First-principles data

| Crystal | Space group | Case | Theory | Result |
|---|---|---|---|---|
| MnNb₂Zr | P4/mmm | - | PBEsol | electronic density of states near the Fermi level (within about 0.4 eV) 0.939 states/eV per atom |
| Zr2PtCo3Si4 | P-4m2 | - | LDA | electronic density of states near the Fermi level (within about 0.4 eV) 0.518 states/eV per atom |
| Y₂CSe | R3m | - | r²SCAN | E_f -1.4 eV/atom |
| SnIr₂Ge | Pbcm | (2+2) SL | r²SCAN | electronic density of states near the Fermi level (within about 0.4 eV) 0.336 states/eV per atom |